Within r2SCAN+rVV10, hexagonal molybdenum phosphide is found to have a density of 7.35 g/cm³, a cohesive energy of 5.50 eV/atom and a states at Fermi level of 0.364 per eV per atom. Experiment gives MoP (P-6m2) a density of 7.34 g/cm³ (hexagonal, 298 K).
melilite-type Ba2ZnGe2OS6 was studied in an optimally tuned hybrid (PBE-based), where its tuned share of exact exchange at short range equals 34.1 % and its spread of the Wannier function that it's tuned on equals 2.28 Å².
The (02-21) surface of Er2GaAl3 [R-3m] was studied in DFT-r2SCAN, where its surface energy equals 1.40 J/m².
YAg8Ga7O16 [P1, triclinic] was studied in r2SCANh, where its calculated band gap equals 1.56 eV.